[transition-state theory on optB88-vdW//r²SCAN+rVV10] amorphous HfO2 with 6.7 F per nm², RuO4 adsorbed, 1.19 nm² cell (remark: not checked against measurements; one patch of a glass that a learned potential made; the slab has a lower form): Arrhenius Ea for molecular desorption at 250 °C = 0.86 eV, 150 °C rate constant for desorption as the intact molecule, as log10(k/s⁻¹) = 5.6, 250 °C rate constant for desorption as the intact molecule, as log10(k/s⁻¹) = 7.6, 350 °C rate constant for desorption as the intact molecule, as log10(k/s⁻¹) = 8.9, 450 °C rate constant for desorption as the intact molecule, as log10(k/s⁻¹) = 9.8
[ωB97M-V//ωB97X-D3(BJ)] gas-phase dissociation SiMe2(NH2)⁺ → SiMe(NH2)⁺ + CH3 (remark: not checked against measurements): ΔE_diss(0 K) = 4.35 eV